Computed values

Na2TiWO6 in R3
functional: PET-OMAD-S (machine-learned potential)
G_Hill: 48.56 GPa
E_VRH: 128.0 GPa
elastic stiffness coefficient c11: 220.9 GPa
elastic stiffness coefficient c12: 81.48 GPa
elastic stiffness coefficient c13: 62.89 GPa
elastic stiffness coefficient c33: 201.3 GPa

Zn6S5Se in P3m1, +0.75% biaxial strain in the (0001) plane
functional: PBEsol
unit-cell edge length a: 3.848 Å
unit cell dimension c: 18.67 Å
density ρ: 4.381 g cm⁻³
average nearest-neighbor distance ⟨d_NN⟩: 2.331 Å
shortest S–neighbor distance in the first coordination shell: 2.313 Å
d_max from S to its first coordination shell: 2.343 Å